Computed values

Q: What does ωB97X-D3(BJ) give for the gas-phase addition MoO2(C5H7O2)2 + HI → MoO(C5H7O2)2(OH)I (acac: acetylacetonate)?
A: The reaction entropy ΔSr (298 K, 1 bar) is -154.1 J/(mol K) and the ZPE correction to ΔH_rxn is 16.3 kJ/mol.

Task: estimate the ωB97X-D3(BJ) result for the gas-phase oxidative addition Ru(C2H5)Cp(CO) + PH3 → RuH(C2H5)(PH2)Cp(CO).
Answer: reaction entropy ΔSr (298 K, 1 bar) -158.1 J/(mol K) and ZPE correction to ΔH_rxn 13.5 kJ/mol

Task: estimate the ωB97X-D3(BJ) result for the gas-phase oxidative addition Rh(C2H4)Cp + GeH4 → RhH(C2H4)(GeH3)Cp.
Answer: reaction entropy ΔSr (298 K, 1 bar) -146.6 J/(mol K) and ZPE correction to ΔH_rxn 11.7 kJ/mol

Q: What does ωB97X-D3(BJ) give for the gas-phase oxidative addition Ru(tmm)(CO)2 + Cl2 → Ru(tmm)Cl2(CO)2 (tmm: trimethylenemethane) (remark: a species has a lower, rearranged form)?
A: The reaction entropy ΔSr (298 K, 1 bar) is -153.7 J/(mol K) and the ZPE correction to ΔH_rxn is 6.0 kJ/mol.

Task: estimate the ωB97X-D3(BJ) result for gas-phase abstraction from IrH(PF3)4 by CH3 to form Ir(PF3)4 and CH4.
Answer: reaction entropy ΔSr (298 K, 1 bar) -3.1 J/(mol K) and ZPE correction to ΔH_rxn 17.4 kJ/mol

Task: estimate the ωB97X-D3(BJ) result for the homogeneous gas-phase protolytic reaction between Ta(CH3)3Cl2 and HCOOH producing Ta(HCOO)(CH3)3Cl and HCl.
Answer: reaction entropy ΔSr (298 K, 1 bar) -30.7 J/(mol K) and ZPE correction to ΔH_rxn -8.1 kJ/mol

Q: What does ωB97X-D3(BJ) give for the gas-phase insertion MoH2(EtCp)2 + SiH2 → MoH(EtCp)2(SiH3)?
A: The reaction entropy ΔSr (298 K, 1 bar) is -171.5 J/(mol K) and the ZPE correction to ΔH_rxn is 18.3 kJ/mol.

Task: estimate the ωB97X-D3(BJ) result for the gas-phase protolysis SnCl3I + HI → SnCl2I2 + HCl.
Answer: reaction entropy ΔSr (298 K, 1 bar) -1.1 J/(mol K) and ZPE correction to ΔH_rxn 2.1 kJ/mol

Task: estimate the ωB97X-D3(BJ) result for the homogeneous gas-phase protolytic reaction between Ti(CH3O)2F2 and CH3OH producing Ti(CH3O)3F and HF.
Answer: reaction entropy ΔSr (298 K, 1 bar) -30.6 J/(mol K) and ZPE correction to ΔH_rxn -6.2 kJ/mol

Task: estimate the ωB97X-D3(BJ) result for the homogeneous gas-phase protolytic reaction between WCl4I and HI producing WCl3I2 and HCl.
Answer: reaction entropy ΔSr (298 K, 1 bar) -4.0 J/(mol K) and ZPE correction to ΔH_rxn 2.0 kJ/mol

Task: estimate the ωB97X-D3(BJ) result for the gas-phase ligand exchange SiH2(CH3)(N(CH3)2) + AlH3 → SiH3N(CH3)2 + AlH2(CH3).
Answer: reaction entropy ΔSr (298 K, 1 bar) 29.6 J/(mol K) and ZPE correction to ΔH_rxn 1.4 kJ/mol

Q: What does ωB97X-D3(BJ) give for the gas-phase ligand-exchange reaction BH(CH3)2 + AlH3 → BH2CH3 + AlH2(CH3)?
A: The reaction entropy ΔSr (298 K, 1 bar) is 21.4 J/(mol K) and the ZPE correction to ΔH_rxn is 1.5 kJ/mol.

Q: What does ωB97X-D3(BJ) give for the vapor-phase oxidative addition (OA) step Ru(CH2CHCHCH2)(CO)2 + HBr → RuH(CH2CHCHCH2)Br(CO)2 (remark: a species has a lower, rearranged form)?
A: The reaction entropy ΔSr (298 K, 1 bar) is -145.2 J/(mol K) and the ZPE correction to ΔH_rxn is 10.7 kJ/mol.

Task: estimate the ωB97X-D3(BJ) result for gas-phase oxidative addition of CH3OH at Rh(C2H4)(acac) to form RhH(C2H4)(CH3O)(acac) (acac: acetylacetonate).
Answer: reaction entropy ΔSr (298 K, 1 bar) -169.8 J/(mol K) and ZPE correction to ΔH_rxn 0.2 kJ/mol

Task: estimate the ωB97X-D3(BJ) result for the gas-phase oxidative addition Pt(CH3)2(cod) + PH3 → PtH(CH3)2(PH2)(cod) (cod: 1,5-cyclooctadiene) (remark: a species has a lower, rearranged form; the path may end in a higher isomer of the product).
Answer: reaction entropy ΔSr (298 K, 1 bar) -164.8 J/(mol K) and ZPE correction to ΔH_rxn 15.6 kJ/mol

Task: estimate the ωB97X-D3(BJ) result for gas-phase abstraction from Ga(C2H5)3 by NH2 to form Ga(CH3CH)(C2H5)2 and NH3.
Answer: reaction entropy ΔSr (298 K, 1 bar) 8.5 J/(mol K) and ZPE correction to ΔH_rxn 6.5 kJ/mol

Q: What does ωB97X-D3(BJ) give for the gas-phase ligand exchange Ti(N(CH3)2)3Cp + SiH2Cl2 → Ti(N(CH3)2)2CpCl + SiH2ClN(CH3)2?
A: The reaction entropy ΔSr (298 K, 1 bar) is 3.8 J/(mol K) and the ZPE correction to ΔH_rxn is 4.5 kJ/mol.

Q: What does ωB97X-D3(BJ) give for the homogeneous gas-phase protolytic reaction between Sn(CH3)4 and HCl producing Sn(CH3)3Cl and CH4?
A: The reaction entropy ΔSr (298 K, 1 bar) is 3.2 J/(mol K) and the ZPE correction to ΔH_rxn is 9.2 kJ/mol.

Task: estimate the ωB97X-D3(BJ) result for the gas-phase oxidative addition Mo(C6H6)(CO)2 + CH3CH2I → Mo(C2H5)(C6H6)I(CO)2 (remark: the path may end in a higher isomer of the product).
Answer: reaction entropy ΔSr (298 K, 1 bar) -184.5 J/(mol K) and ZPE correction to ΔH_rxn 6.3 kJ/mol

Task: estimate the ωB97X-D3(BJ) result for gas-phase abstraction from MoF6 by GeH3 to form MoF5 and GeH3F.
Answer: reaction entropy ΔSr (298 K, 1 bar) 35.7 J/(mol K) and ZPE correction to ΔH_rxn 4.7 kJ/mol

Q: What does ωB97X-D3(BJ) give for the gas-phase ligand exchange TaHCl4 + AlH3 → TaH2Cl3 + AlH2Cl?
A: The reaction entropy ΔSr (298 K, 1 bar) is 16.7 J/(mol K) and the ZPE correction to ΔH_rxn is 5.4 kJ/mol.

Q: What does ωB97X-D3(BJ) give for the homogeneous gas-phase protolytic reaction between Ta(CH3O)2Cl3 and CH3OH producing Ta(CH3O)3Cl2 and HCl?
A: The reaction entropy ΔSr (298 K, 1 bar) is -16.2 J/(mol K) and the ZPE correction to ΔH_rxn is -11.0 kJ/mol.

Q: What does PBE0-D3(BJ) give for the gas-phase reaction W(CO)5(NMe3) → W(CO)5 + NMe3 (remark: this method missed its lab check)?
A: The ΔrS(298 K, 1 bar) is 165 J/(mol K).

Q: What does ωB97X-D3(BJ) give for the gas-phase ligand exchange Ti(CH3)2Cp2 + SiH2Cl2 → Ti(CH3)Cp2Cl + SiH2ClCH3?
A: The reaction entropy ΔSr (298 K, 1 bar) is 8.3 J/(mol K) and the ZPE correction to ΔH_rxn is 3.5 kJ/mol.